With DFT (PBEsol), we obtain for NbSiC2(10-10) (P6_3mc, #186) (11.0 Å film) a mean density of states in a window of roughly ±0.2 eV centred on EF of 0.338 states/eV per atom. Calculations on RuNi2Si6(100) (I4/mmm, #139) (7.8 Å film) with DFT (PBE) yield a mean density of states in a window of roughly ±0.2 eV centred on EF of 0.434 states/eV per atom. With DFT (PBEsol), we obtain for CrCo2Al (Fm-3m, #225) a mean density of states in a window of roughly ±0.2 eV centred on EF of 0.964 states/eV per atom, a mean carrier speed at the Fermi energy of 1.283 10⁵ m/s, a near-EF spin polarization of 99.47 % and a maximum spin magnetic moment on a single atom of 1.432 μB. Calculations on the (100) surface of GeSi2C2Sn (I-4m2) (6.9 Å film) with WC yield a mean density of states in a window of roughly ±0.2 eV centred on EF of 0.249 states/eV per atom. Calculations on HfZrSi2(010) (P2_1/m, #11) (3.8 Å film) with DFT (PBE) (remark: doubtful) yield a mean density of states in a window of roughly ±0.2 eV centred on EF of 0.598 states/eV per atom. Calculations on Ta3Nb2C5(010) (Immm, #71) (4.4 Å film) with DFT (PBE) yield a mean density of states in a window of roughly ±0.2 eV centred on EF of 0.299 states/eV per atom. Calculations on corundum-type titanium(III) oxide(0001) (4.7 Å film) with DFT (r2SCAN) yield a mean density of states in a window of roughly ±0.2 eV centred on EF of 0.656 states/eV per atom. With r²SCAN+SOC, we obtain for thorium dodecaboride(001) (Fm-3m, #225) (7.6 Å film) a mean density of states in a window of roughly ±0.2 eV centred on EF of 0.376 states/eV per atom. With DFT (LDA), we obtain for TiMoAl6(010) (C2/m, #12) (3.8 Å film) a mean density of states in a window of roughly ±0.2 eV centred on EF of 1.138 states/eV per atom. With DFT (PBEsol), we obtain for Ti2HfCN2 (P-3m1) a mean density of states in a window of roughly ±0.2 eV centred on EF of 0.329 states/eV per atom, a GH of 188.7 GPa, an E_VRH of 458.1 GPa, an elastic constant C11 of 504.9 GPa, an elastic constant C12 of 124.7 GPa and an elastic constant C13 of 164.1 GPa. Calculations on CoNiSi4(100) (Pmmn, #59) (5.7 Å film) with DFT (LDA) (remark: doubtful) yield a mean density of states in a window of roughly ±0.2 eV centred on EF of 0.511 states/eV per atom. Calculations on copper(111) (4.2 Å film) with DFT (r2SCAN) yield a mean density of states in a window of roughly ±0.2 eV centred on EF of 0.334 states/eV per atom. Calculations on TiCo2Al (P4/mmm, #123) with DFT (LDA) yield a mean density of states in a window of roughly ±0.2 eV centred on EF of 0.690 states/eV per atom and a mean carrier speed at the Fermi energy of 2.827 10⁵ m/s. Calculations on the (101) surface of MoCo (P4/mmm) (4.3 Å film) with DFT (r2SCAN) yield a mean density of states in a window of roughly ±0.2 eV centred on EF of 1.230 states/eV per atom. With MS2, we obtain for LaAl2Ge2 (P-3m1, #164) a mean density of states in a window of roughly ±0.2 eV centred on EF of 0.369 states/eV per atom. With PBE+D4, we obtain for Cu3Au-type AuAg3(111) (9.6 Å film) (remark: doubtful) a mean density of states in a window of roughly ±0.2 eV centred on EF of 0.232 states/eV per atom. Calculations on Ta4WC5 (Immm, #71) with DFT (PBE) yield a mean density of states in a window of roughly ±0.2 eV centred on EF of 0.364 states/eV per atom. With DFT (LDA), we obtain for titanium nitride(001) (8.5 Å film) a mean density of states in a window of roughly ±0.2 eV centred on EF of 0.571 states/eV per atom. With DFT (LDA), we obtain for the (010) surface of InAl5 (C2/m) (9.1 Å film) (remark: doubtful) a mean density of states in a window of roughly ±0.2 eV centred on EF of 0.571 states/eV per atom. Calculations on NiCu2 (Immm, #71) with DFT (PBEsol) yield a mean density of states in a window of roughly ±0.2 eV centred on EF of 0.571 states/eV per atom and a mean carrier speed at the Fermi energy of 4.624 10⁵ m/s. Calculations on L10 iron palladium(110) (7.7 Å film) with AM05 yield a mean density of states in a window of roughly ±0.2 eV centred on EF of 1.026 states/eV per atom, a near-EF spin polarization of -71.59 % and a maximum spin magnetic moment on a single atom of 3.191 μB. Calculations on CoCu2(110) (C2/m, #12) (7.1 Å film) with DFT (r2SCAN) yield a mean density of states in a window of roughly ±0.2 eV centred on EF of 0.526 states/eV per atom, a near-EF spin polarization of -44.08 % and a maximum spin magnetic moment on a single atom of 2.037 μB. Calculations on the (100) surface of NaFeAs (P4/nmm) (7.9 Å film) with DFT (r2SCAN) (remark: doubtful) yield a mean density of states in a window of roughly ±0.2 eV centred on EF of 1.193 states/eV per atom. Calculations on TaWMo(11-20) (P3m1, #156) (9.1 Å film) with DFT (PBEsol) yield a mean density of states in a window of roughly ±0.2 eV centred on EF of 0.732 states/eV per atom.